trigonal Al₂BP₂As (P3m1, No. 156)
functional: GGA-PBEsol
remark: without LO-TO splitting
highest phonon wavenumber at q = 0 (without LO–TO splitting): 694 cm^-1